Calculated properties

Sc2ZnSe in Cmcm by r²SCAN => occupation n_3d per Sc atom 2.0, centroid of the occupied Sc 3d PDOS (EF = 0) -2.06 eV, occupation n_3d per Zn atom 9.9, centroid of the occupied Zn 3d PDOS (EF = 0) -7.25 eV, occupation n_4p per Se atom 4.8, centroid of the occupied Se 4p PDOS (EF = 0) -4.90 eV